Computed values

r2SCAN+rVV10 predicts that Y5PtBi2 (Pnma) has a computed band gap of 0.00 eV.
HSE06 predicts that Y2O2(CO3) (C2/c) has a computed band gap of 6.16 eV.